Simulation summary

According to transition-state theory with Eckart tunneling on PW6B95-D3(BJ)//ωB97X-D3(BJ), In(CH3)3 + CH3 → In(CH2)(CH3)2 + CH4 (abstraction, gas phase) has a log10 k at 100 °C (high-pressure limit, k in cm³ molecule⁻¹ s⁻¹) of -17.9, a log10 k at 200 °C (high-pressure limit, k in cm³ molecule⁻¹ s⁻¹) of -17.0, a log10 k at 300 °C (high-pressure limit, k in cm³ molecule⁻¹ s⁻¹) of -16.3 and a log10 k at 400 °C (high-pressure limit, k in cm³ molecule⁻¹ s⁻¹) of -15.8. At the LC-ωPBE-D3(BJ)/SMD//B3LYP-D4 level, the aqueous cleavage of the Si-N bond of Si(NH2)3-NHSi(CH3)3 (a cluster model of SiCN) by HF (3 further explicit waters, etchant at 1 mol/L, associative path) (remark: this method missed its lab check) shows a TS4 Gibbs energy ΔG referenced to the separate reactants at 25 °C (Si–N bond rupture) of -12.5 kJ mol⁻¹ and a free energy of the product complex with respect to the isolated reactants at 25 °C of -76.4 kJ mol⁻¹. According to scalar-relativistic r²SCAN, an isolated pair of neutral B and Lu atoms (lowest electronic state found) has a highest occupied one-electron energy level at an internuclear separation of 1 Å of -4.42 eV, a highest occupied one-electron energy level at an internuclear separation of 1.1 Å of -4.52 eV, a highest occupied one-electron energy level at an internuclear separation of 1.2 Å of -4.50 eV, a highest occupied one-electron energy level at an internuclear separation of 1.3 Å of -4.29 eV, a highest occupied one-electron energy level at an internuclear separation of 1.4 Å of -3.96 eV and a highest occupied one-electron energy level at an internuclear separation of 1.5 Å of -3.61 eV. At the r²SCAN+rVV10 level, NO adsorbed on α-quartz SiO2(0001) with 9.7 geminal silanols per nm² (coverage 0.70 per nm², intact) shows a shortest nonbonded N···Si distance between adsorbate N and surface Si of 3.46 Å and a largest-magnitude change in N-O bond length on adsorption (signed) of -0.001 Å. According to r²SCAN on r²SCAN+rVV10 geometries, a surface Hf atom (bonded to 6 O and H, and to C of the adsorbate; 1.5 Å below the adsorbate-free surface's top heavy atom) beside intact adsorbed Hf(NEtMe)4 on pristine (-111) facet of m-HfO2 (coverage = 0.76/nm2) has a Q_Bader of Hf (ground state) of 2.60 e and a final-state Bader charge of Hf, including the core-hole charge of 2.72 e. According to ωB97M-V//ωB97X-D3(BJ), gaseous Ta(NEt)F2 (name: (ethylimido)difluorotantalum) (remark: not checked against measurements) has an adiabatic IP of 7.97 eV. According to PBEsol on HSE06 geometries, a vacancy complexed with interstitial F (V_{Si}–F_{i}) in elemental silicon (Si) (charge 0, spin 1/2, about Cs symmetry, nucleus: Si with 4 Si at 2.35 to 2.36 Å, 5.82 Å from the atom with the most spin) has a Voronoi spin population of the atom of 0.018 electrons. At the HSE06-D3(BJ)//r²SCAN+rVV10 level, the etch step HCl(g) → Cl (on 1 Ga) + H (on 1 OH) (HCl splitting its H-Cl bond, starting over Ga and O) on hydroxylated β-Ga2O3(010), with 5.8 terminal OH and 5.8 bridging OH per nm² (lateral cell size: 1.37 nm²) shows a computed energy gap Eg of the thin slab with its surface states prior to the reaction of 4.62 eV, a vacuum-aligned HOMO level of the starting slab of -7.80 eV, a lowest unoccupied level of the slab relative to the vacuum level before reaction of -3.18 eV and a computed thin-slab band gap including surface states with the products adsorbed of 4.24 eV. At the HSE06//r²SCAN+rVV10 level, bare Ge(111), with adatoms and rest atoms (2×2) (remark: a thin slab's edges, which may be those of its other face) shows a valence-band maximum (VBM) referenced to the vacuum level of -4.72 eV and a vacuum-aligned conduction band minimum of -4.11 eV. At the r2SCAN level, an H atom (neighbours Zn at 1.75 Å (which has 3 O), In at 2.11 Å (5 O), Zn at 2.20 Å (4 O); nearest O at 2.74 and 2.93 Å) at an O vacancy holding one H (charge 0; as H on metal; the missing O was bonded to 1 In and 3 Zn; nearest metals Zn at 1.9 Å, Zn at 2.2 Å, In at 2.2 Å, Zn at 2.4 Å and Zn at 3.2 Å) in amorphous phase of In-Ga-Zn-O with 2:1:3 cation stoichiometry (remark: not checked against measurements; a learned potential made the glass; it may ionize in a larger cell; this form is never the stable one in HSE06) shows a Fermi contact term of the ¹H hyperfine interaction of 15.7 MHz, a ¹H A-tensor principal value (smallest by absolute value) of 14.5 MHz, an intermediate-magnitude principal value of the ¹H hyperfine tensor of 14.7 MHz and a principal value of A(¹H) with the largest magnitude of 17.9 MHz. According to HSE06 on r²SCAN geometries, a Ga atom (bonded to 4 O; 2.84 Å from the defect) at interstitial H (charge +1; as a hydroxyl; nearest metals Ga at 2.5 Å, In at 2.6 Å, In at 2.8 Å, Zn at 2.8 Å and Ga at 2.8 Å) in glassy InGaZnO4 (remark: such values missed their lab check; a learned potential made the glass; the sign means little, as η is near 1) has a ⁷¹Ga quadrupolar coupling constant C_Q of 19.5 MHz. According to r²SCAN+rVV10, the etch step *Zr + *OH + HF(g) → *Zr-F + H2O(g) (HF turning OH into H2O) on hydroxylated monoclinic ZrO2(-111), with 2.3 terminal OH, 2.3 bridging OH and 2.3 H2O per nm² (lateral cell size: 1.33 nm²) (remark: not checked against measurements) has a binding energy of the reactant to the surface (negative if bound) of -0.85 eV, a ΔE_rxn with reactants and products at infinite separation of -0.33 eV, a ΔE_rxn (separated reactants → separated products, best site found) of -0.51 eV and a ΔE (separated reactants → adsorbed products) of -1.53 eV. According to r²SCAN-D4//PBE0-D3(BJ), the gas-phase reaction Sr(dmae)2 → Sr(dmae) + dmae (dmae: 2-dimethylaminoethoxo) (remark: not checked against measurements) has a bond dissociation energy at 298 K (as an enthalpy) of 388.8 kJ mol⁻¹. At the RPBE on r²SCAN+rVV10 geometries level, lone lithium adatom on suspended monolayer 1H-MoSe2 with one Mo and three of its coordinating Se atoms missing, cut from the upper surface (remark: the same calculation in r2SCAN+rVV10 missed its lab check) shows a binding energy at the global-minimum site with respect to the free atom, positive if bound of 2.39 eV, a transition-state energy relative to the isolated atom, for passage through the sheet of -2.20 eV, an energy of the most strongly bound site measured from the adatom state on the pristine sheet of -1.31 eV and a relative energy of the pass-through transition state (zero: adatom on pristine sheet) of -1.11 eV. At the r2SCAN level, an O atom (bonded to 2 In and 2 Zn; 2.83 Å from the defect) at an O vacancy holding two H (charge 0; as two H on metals; the missing O was bonded to 1 In, 1 Ga and 2 Zn; nearest metals Zn at 2.0 Å, Zn at 2.0 Å, Ga at 2.5 Å, In at 2.8 Å and Zn at 3.1 Å) in amorphous phase of In-Ga-Zn-O with 2:1:2 cation stoichiometry (remark: not checked against measurements; a learned potential made the glass; includes a lasting rearrangement of the glass; with the core hole its sign may differ) shows an initial-state O 1s core-level binding energy shift relative to the O average in the defect-free film of 0.33 eV and an initial-state ΔBE(O 1s) vs. the same atom without the defect of -0.26 eV. According to r²SCAN ΔSCF on HSE06 geometries, a Ga atom (bonded to 5 O at 1.83 to 2.04 Å; 2.6 Å from the defect's centre; 1.0 Å into the amorphous InGaZnO4 from the interface) at interstitial H (charge +1; 0.5 Å into the amorphous HfO2 from the interface) in a stack of amorphous HfO2 on amorphous InGaZnO4 (remark: atoms' shifts narrowly missed their lab check; one small model of the interface) has a change in the same atom's Ga 2p binding energy on introducing the defect of 0.64 eV.